CoCuSn2 [P-6m2]
functional: PET-OMat-S (machine-learned potential)
ΔE_f: -0.02 eV/atom

triclinic Au₄As₄Se₃S [P1]
functional: r²SCAN+D3(BJ)
ΔE_f: -0.11 eV/atom